## InNbP2I2 in P2/m, No. 10, pressurized to 4.5 GPa
PBE+D3(BJ) results
density of states within about 0.2 eV of the Fermi level: 0.479 states/eV per atom

## CuCd4P3 in P-6m2, No. 187, pressurized to 1 GPa
revPBE+D3 results
density of states within about 0.2 eV of the Fermi level: 0.270 states/eV per atom

## V2InC in P63/mmc
PBEsol results
density of states within about 0.2 eV of the Fermi level: 0.616 states/eV per atom

## CuRuRhNi in F-43m
PBEsol results
remark: doubtful
density of states within about 0.2 eV of the Fermi level: 1.089 states/eV per atom